formula	symmetry	functional	electron occupation of the 4d subshell per zirconium atom	occupied Zr 4d band centre relative to E_F [eV]	electron occupation of the 4d subshell per rhodium atom	occupied Rh 4d band centre relative to E_F [eV]	electron occupation of the 3p subshell per aluminum atom	occupied Al 3p band centre relative to E_F [eV]
Zr₆Rh₇Al₁₆	Fm3̄m	DFT (r2SCAN)	3.1	-1.69	8.5	-3.02	2.2	-3.52